First-principles data

Calculations on Hg5ZnS4Te2 (space group P3m1) with r²SCAN yield a mean atomic volume of 28.0 Å³/atom.
With r²SCAN, we obtain for Mg3Zn3S4Te2 (space group P3m1) a mean atomic volume of 24.2 Å³/atom.
With HSE12, we obtain for Ga2TeSe2 (space group P1) a calculated bandgap energy of 2.32 eV.
Calculations on Be3Hg3SeTe5 (space group P3m1) with PBEsol yield a mean atomic volume of 27.1 Å³/atom.
With PET-OMat-S (machine-learned potential), we obtain for ErPdAs2 (space group P4/nmm) (remark: not the ground state; without LO-TO splitting) a highest-frequency Γ mode without LO–TO splitting of 185 cm-1.
With r²SCAN, we obtain for SrYNaSe3 (space group Cmcm) a mass density of 4.507 g/cc, a mean nearest-neighbour distance of 2.773 angstrom, an a of 4.298 angstrom, a b-axis lattice constant of 13.88 angstrom, a c-axis length of 10.78 angstrom and an average of the 4 shortest interatomic distances from the Na site of 2.654 angstrom.
With GW (G0W0 from HSE06), we obtain for Ta2Se5 (space group C2/c) (remark: doubtful) a calculated minimum direct band gap of 0.632 eV.
Calculations on RaMgSbH (space group P3m1) with PET-MAD-S 1.6 (machine-learned potential) yield a G_VRH of 18.08 GPa, a VRH Young's modulus of 46.18 GPa, a c11 of 69.23 GPa, a c12 of 25.68 GPa, a c13 of 22.46 GPa and a c33 of 41.63 GPa.
Calculations on trirutile Ta2VO6 (+2% (001) biaxial strain) with LDA (remark: not the ground state) yield a magnetic moment of 0.33 μB/atom.
Calculations on Co3Pt4Cu5 (space group P3m1) (+1.5% uniaxial strain along [11-20], other dimensions held) with PBEsol yield a N(E) within ~0.4 eV of EF of 0.766 states/eV per atom, a spin polarization near the Fermi level of -33.50 %, a maximum local spin moment of 1.848 μB, an energy difference ΔE with respect to the unstrained lattice of 3.235 meV atom⁻¹ and a uniaxial tensile stress (negative in compression) of 5.244 GPa.
Calculations on 4H-zinc sulfide (space group P6_3mc) (+3.6% [0001]/[1-100] shear strain) with PBE0 yield a calculated minimum direct band gap of 3.882 eV. Measurements on unstrained ZnS (4H, P63mc) find a band gap of 3.85 eV.
With r²SCAN+D3(BJ), we obtain for Ta8SeS3 (space group I4mm) (at 12 GPa) an extinction coefficient at 193 nm of 2.487.
With rVV10, we obtain for C8H26Al2N4 (space group P-1) (remark: doubtful: the cell isn't fully relaxed) an average electron effective mass of 1.15 m0.
With TASK, we obtain for Rn (space group Im-3m) (at 6 GPa) a calculated bandgap energy of 7.46 eV.
With PBEsol, we obtain for Ir2CoPt (space group P4mm) (AFM ↑↓↑↓) a N(E) within ~0.4 eV of EF of 1.393 states/eV per atom and a maximum local spin moment of 0.839 μB.
Calculations on Cs2LiRhF6 (space group Fm-3m) with PBEsol yield a formation energy from the elements of -2.41 eV per atom.
Calculations on SmMn2Ga2 (space group I4/mmm) with PBEsol+U (remark: not the ground state) yield a magnetic moment of 2.20 μB/atom.
Calculations on LaErLi2Si2 (space group P-3m1) (constrained to the LaErCu2Si2 lattice) with r²SCAN yield a N(E) within ~0.2 eV of EF of 0.326 states/eV per atom, a spin polarization near the Fermi level of -22.61 % and a maximum local spin moment of 2.998 μB.
Calculations on Tl4MoS4 (space group P-43m) with HSEsol (remark: doubtful) yield a maximum local spin moment of 1.440 μB.
Calculations on Cu2HgSiSeS2Te (space group Cm) (uniaxially strained by +2% along [001]) with r²SCAN+D3(BJ)+SOC yield a calculated bandgap energy of 0.52 eV.
With PBEsol+DMFT, we obtain for TiCo5Pt4 (space group P4/mmm) (constrained to the TiCo5Al4 lattice) a calculated bandgap energy of 0.00 eV.
With rev-vdW-DF2, we obtain for P2Te2S (space group R-3m) a hole effective mass mh* harmonically averaged over directions of 0.227 m0.
With HISS, we obtain for TiNb2Al (space group P42/mmc) a mean atomic volume of 16.9 Å³/atom.
With PBEsol, we obtain for ZnCdSn4O6 (space group Pm) a formation energy from the elements of -1.20 eV per atom.